First-principles data

At the GGA-PBEsol level, AlGe2TaO6 [Fm-3m, no. 225] shows a mass density of 6.654 g cm⁻³, a mean nearest-neighbor separation of 2.044 Å, an a-axis length of 7.654 Å and a mean Al-site bond distance (CN = 6) of 1.866 Å.
At the GW (G0W0 from PBE) level, YLiOTe [P3m1, no. 156] shows a calculated lowest direct bandgap of 1.409 eV.